DFT-HSE06 gives Mg2SnGeN4 (Pc, monoclinic) a computed band gap of 3.13 eV.
DD-r²SCANH predicts that a neutral oxygen-site vacancy (site 1 of 4) in SrSc2TiO6 (Pmn21, orthorhombic) (40-atom cell) has a computed widest gap near the Fermi level of 3.364 eV and a computed gap between filled and empty levels of 2.015 eV.
DFT-r2SCAN predicts that Ag2GaSnSe4 (I-4) has a density of states within about 0.4 eV of the Fermi level of 0.310 states/eV per atom.
PET-MAD-S 1.6 (machine-learned potential) predicts that the (101) surface of Ta2VMo3 (P4/mmm) (11.9 Å film) has a surface energy of 3.17 J/m2.